Simulation summary

Formula & Space group & Functional & Magnetic moment [μ_B/atom] \\
\hline
CaNi3O6 & #12 & r2SCAN & 0.00 \\